First-principles data

Q: What does DFT-PBEsol give for hexagonal Pd2Ge (P-62m)?
A: The volume is 14.7 Å³ per atom.

Q: What does DFT-r2SCAN give for Ti₂Ta₃Mo₄ (#164)?
A: The volume is 16.5 Å³ per atom.